{"compound": "lone Bi adatom at a square-microfaceted A step on Ag(111)", "method": "transition-state theory on r2SCAN+rVV10", "remark": "this method missed its lab check on barriers; only a scale, as the barrier is under 3 kT", "rate per path of hopping on the terrace (25 °C) [s⁻¹]": 8.7e+10, "rate per path of hopping on the terrace (100 °C) [s⁻¹]": 1.5e+11, "rate per path of hopping on the terrace (250 °C) [s⁻¹]": 2.8e+11, "rate per path of hopping on the terrace (400 °C) [s⁻¹]": 4e+11}
{"compound": "Nb₄N₃", "space_group": "I4/mmm", "system": "Mn diffusing by the vacancy mechanism, on Nb's site, paired with a vacancy of Nb", "method": "PBEsol on r2SCAN geometries", "remark": "not checked against measurements; activation energies built on it missed their lab check", "migration barrier (within the (001) plane) [eV]": 3.27, "upper bound on the migration barrier (in all three dimensions) [eV]": 3.51, "top of the highest hop in which the guest moves (above the lowest guest-vacancy pair) [eV]": 1.08}
{"compound": "CuAu-ordered GaAlAs₂", "system": "Re_{Al} center, an ordered alloy", "method": "HSE06 hybrid DFT", "remark": "a charge may not be stable", "highest stable charge [e]": 2, "lowest stable charge [e]": -1}
{"compound": "bare CoSi2(111), ending in a Si-Co-Si trilayer", "system": "ordered monolayer of the amine C4H11N (R-NH2 → RNH2*, R = butyl), 3.28 molecules per nm², 2 per cell", "method": "rev-vdW-DF2", "remark": "this kind of calculation missed its lab check; such tilts were far too large; not every molecule is bonded to the surface", "mean tilt of the tails from the surface normal [degrees]": 72}
{"compound": "diffusion of the pair of substitutional P and a vacancy on Si sites along the (103)[010] symmetric tilt grain boundary in C11b WSi2", "method": "RPBE", "remark": "not checked against measurements", "migration barrier (along [010]) [eV]": 1.56, "migration barrier (along [-301]) [eV]": 1.81, "migration barrier in the easiest direction minus the bulk's [eV]": 0.67, "migration barrier in the easiest direction minus the bulk's, plus the segregation energy [eV]": -0.38}
{"compound": "a single Ag adatom on monolayer h-BN", "method": "transition-state theory on PBEsol", "remark": "the same calculation in r2SCAN+rVV10 missed its lab check on barriers; the prefactor is assumed, and may be tenfold off; only a scale, as the barrier is under 3 kT", "rate per path of hopping in the easiest direction (25 °C) [s⁻¹]": 4e+12, "rate per path of hopping in the easiest direction (100 °C) [s⁻¹]": 5.5e+12, "rate per path of hopping in the easiest direction (250 °C) [s⁻¹]": 8.5e+12, "rate per path of hopping in the easiest direction (400 °C) [s⁻¹]": 1.2e+13}
{"compound": "reaction HfF4(g) + 1/2 Si2Cl6(g) + 7/2 H2(g) → HfSi(s) + 3 HCl(g) + 4 HF(g)", "method": "RPBE//rev-vdW-DF2", "remark": "this method missed its lab check, putting depositions too far uphill", "electronic reaction energy [eV]": 6.89, "reaction free energy with each gas at 1 bar (200 °C) [eV]": 5.77, "reaction free energy with each gas at 1 bar (300 °C) [eV]": 5.48, "reaction free energy with each gas at 1 bar (400 °C) [eV]": 5.20}
{"compound": "Ni (nickel)", "space_group": "Fm-3m", "system": "Bᵢ center, ferromagnetic, under 1 bar each of B2H6 and H2, if no compound forms", "method": "r2SCAN on rescaled RPBE geometries", "remark": "the same calculation in RPBE missed its lab check on heats of solution; this functional tends to overestimate metals' moments; beyond the dilute limit, so only a formal value", "log10 of the solubility in B atoms per host atom (100 °C)": -1.5, "log10 of the solubility in B atoms per host atom (400 °C)": 1.4, "log10 of the solubility in B atoms per host atom (800 °C)": 2.9}
{"compound": "beryllium at the Σ9 (114)[1-10] symmetric tilt grain boundary in bcc molybdenum", "system": "substituting for Mo 1.5 Å from the boundary plane, one solute atom per 0.84 nm²", "method": "r2SCAN meta-GGA", "remark": "this method missed its lab check", "segregation energy from a substitutional site in bulk Mo (negative if bound) [eV]": -0.58}
{"compound": "transition state for conversion of TiCl₂F₂ and HF into TiClF₃ and HCl by homogeneous vapor-phase protonolysis", "system": "singlet path", "method": "ωB97X-D3(BJ)", "magnitude of the imaginary frequency [cm-1]": 547, "total Hirshfeld charge on the first reactant's atoms [e]": 0.02}
{"compound": "gas-phase reaction La(Me-amd)3 + H2O → La(OH)(Me-amd)2 + HMe-amd", "system": "Me-amd: N,N'-dimethylacetamidinato", "method": "transition-state theory on ωB97M-V//PBE0-D3(BJ)", "remark": "not checked against measurements; the saddle lies below the separated products; the reactants first form a complex; the barrier from the reactants' complex may be much higher", "log10 of the rate per molecule in s⁻¹ under 100 Pa of the co-reactant (400 °C)": 6.3}
{"compound": "gaseous MnO(OH)2", "system": "name: dihydroxooxomanganese", "method": "binary-encounter-Bethe (BEB) theory on G0W0 levels//ωB97X-D3(BJ)", "remark": "not checked against measurements", "total electron-impact ionization cross section at 100 eV [Å²]": 9.11, "total electron-impact ionization cross section at 200 eV [Å²]": 8.09, "total electron-impact ionization cross section at 500 eV [Å²]": 5.24, "total electron-impact ionization cross section at 1000 eV [Å²]": 3.32}
{"compound": "cubic zinc sulfide", "system": "V_{S} center, charge -2, atom: S with 4 Zn at 2.32 to 2.73 Å, 3.6 Å from the defect", "method": "PBEsol ΔSCF on r2SCAN geometries", "remark": "such values missed their lab check, which had only other elements", "core-level S 2p binding-energy shift (relative to the perfect crystal) [eV]": -0.91}
{"compound": "Te_S substitution with a neighbouring V_S on the far side of free-standing 1L 2H-WS₂", "method": "HSE06 hybrid DFT", "remark": "not checked against measurements", "formation energy when neutral (from solid Te and α-S) [eV]": 4.45}
{"compound": "Ir(CH₂CHCH) adsorbed on Si-terminated IrSi(011) (axes b < a < c) carrying 2.5 preadsorbed Cl per nm²", "system": "1.57 nm² cell", "method": "RPBE//rev-vdW-DF2", "remark": "the same calculation in rev-vdW-DF2 missed its lab check on clean surfaces", "formation energy (against Ir(s), CH4(g) and H2(g)) [eV]": 4.19, "change in adsorption energy from the clean surface (positive if weaker) [eV]": 0.00}
{"compound": "amorphous In-Ga-O with In:Ga = 1:2", "system": "O atom (bonded to 1 In and 2 Ga; 3.01 Å from the defect) at interstitial H (charge +1; as a hydroxyl; nearest metals Ga at 2.4 Å, Ga at 2.5 Å, In at 2.6 Å, Ga at 2.9 Å and In at 3.3 Å)", "method": "HSE06 on r2SCAN geometries", "remark": "such values missed their lab check; a learned potential made the glass; includes a lasting rearrangement of the glass", "quadrupole coupling C_Q of ¹⁷O [MHz]": 5.25}